Simulation summary

Calculations on Ga substituting for Al in Al2Cu [Immm] (1 in 18) with GGA-PBEsol yield an electronic density of states near the Fermi level (within about 0.4 eV) of 0.344 states/eV per atom. With GGA-PBE, we obtain for TaNbGa6 [C2/m] an electronic density of states near the Fermi level (within about 0.4 eV) of 0.229 states/eV per atom. With DFT-LDA, we obtain for CuInSe2 [R3m] an electronic density of states near the Fermi level (within about 0.4 eV) of 0.142 states/eV per atom. Calculations on a substitutional Au atom (AuCu) in copper [Fm-3m] (1 in 27) with GGA-PBEsol yield an electronic density of states near the Fermi level (within about 0.4 eV) of 0.282 states/eV per atom. With LAK, we obtain for the neutral C vacancy (VC) in TiHfCN [R3m] (28-atom cell) an electronic density of states near the Fermi level (within about 0.4 eV) of 0.298 states/eV per atom. With revTPSS, we obtain for the neutral Zr vacancy (VZr) in Zr2Ti3N5 [C2/m] (30-atom cell) an electronic density of states near the Fermi level (within about 0.4 eV) of 0.315 states/eV per atom. Calculations on Se substituting for P (site 2 of 2) in Fe2P [P-62m] (1 in 9) with GGA-PBE yield an electronic density of states near the Fermi level (within about 0.4 eV) of 0.875 states/eV per atom, a degree of spin polarisation around EF of -50.02 %, a total spin magnetic moment of the cell of 25.45 μB and a largest on-site spin moment of 2.180 μB. With DFT-LDA, we obtain for Hf2Ti3CN4 [R-3m] an electronic density of states near the Fermi level (within about 0.4 eV) of 0.374 states/eV per atom.